Simulation summary

We ran MS2 on NaGaSe2 (P-3m1) and found that its volume per atom is 21 Å^3/atom. When SnGe4C (P3m1) is calculated with HSEsol, the volume per atom is 20 Å^3/atom. When NaTlCu2Te2 (P-3m1) is calculated with DFT (PBEsol), the volume per atom is 25 Å^3/atom. We ran hybrid DFT (HSE06) on InGa3P2As2 (Pm) and found that its volume per atom is 23 Å^3/atom.